First-principles data

compound & case & functional & result \\
\hline
entrance-channel complex of the gas-phase SiH(CH3)(OH)2 + H2O → SiH(OH)3 + CH4 protolysis & calculated as a singlet & ωB97X-D3(BJ) & molar entropy at 298 K and 1 bar referenced to the isolated reactants -129.8 J/(mol K); Hirshfeld charge of the first reactant fragment -0.02 e \\
intermediate of the gas-phase ligand exchange Ir(EtCp)(cod) + AlCl3 → Ir(cod)Cl + Al(EtCp)Cl2 & singlet, with both the old and the new bonds; cod: 1,5-cyclooctadiene & ωB97X-D3(BJ) & molar entropy at 298 K and 1 bar referenced to the isolated reactants -179.9 J/(mol K); Hirshfeld charge of the first reactant fragment 0.19 e \\
reactant complex of the gas-phase oxidative addition Ru(cod)(CO)2 + SiH2Cl2 → Ru(SiH2Cl)(cod)Cl(CO)2 & singlet; cod: 1,5-cyclooctadiene & ωB97X-D3(BJ) & molar entropy at 298 K and 1 bar referenced to the isolated reactants -182.6 J/(mol K); Hirshfeld charge of the first reactant fragment -0.04 e \\
reactant complex of the gas-phase oxygen transfer NbHCp2 + N2O → NbH(O)Cp2 + N2 & triplet spin state & ωB97X-D3(BJ) & molar entropy at 298 K and 1 bar referenced to the isolated reactants -146.5 J/(mol K); Hirshfeld charge of the first reactant fragment 0.41 e; α minus β electron population on the first reactant's atoms 1.00 \\
product complex of the gas-phase abstraction Cu(iPr-amd) + NH2 → Cu(CH3CH(CH3)NC(CH3)NC(CH3)CH3) + NH3 & doublet; iPr-amd: N,N'-diisopropylacetamidinate & ωB97X-D3(BJ) & molar entropy at 298 K and 1 bar referenced to the isolated reactants -132.2 J/(mol K); Cu···N separation in the additional bonding contact between the reactants 1.97 Å; Mayer bond order (MBO) of the additional Cu–N bond linking the reactants 0.50; Hirshfeld charge of the first reactant fragment -0.05 e; α minus β electron population on the first reactant's atoms 0.98 \\
encounter complex of W(CO)5 and H2S en route to the oxidative-addition product WH(SH)(CO)5 in the gas phase & calculated as a singlet & ωB97X-D3(BJ) & molar entropy at 298 K and 1 bar referenced to the isolated reactants -132.8 J/(mol K); Hirshfeld charge of the first reactant fragment -0.24 e \\
product-side complex on the gas-phase ligand-exchange pathway from WHBr4 + AlH3 to WH2Br3 + AlH2Br & doublet spin state & ωB97X-D3(BJ) (ωB97X-V for some structures) & molar entropy at 298 K and 1 bar referenced to the isolated reactants -145.6 J/(mol K) \\
product complex of the gas-phase abstraction Rh(EtCp)(CO)2 + O → Rh(cyclo[C(CHCH3)CHCHCHCH])(CO)2 + OH & triplet spin state & ωB97X-D3(BJ) & molar entropy at 298 K and 1 bar referenced to the isolated reactants -99.3 J/(mol K); Rh···O separation in the additional bonding contact between the reactants 2.26 Å; Mayer bond order (MBO) of the additional Rh–O bond linking the reactants 0.66; Hirshfeld charge of the first reactant fragment 0.46 e; α minus β electron population on the first reactant's atoms 1.68 \\